DFT results

LiLaTe2 [R-3m] / HSE06 / formation energy: -1.6 eV per atom
monoclinic TaCuTe2 [P2_1/m] / PBEsol / formation energy: -0.2 eV per atom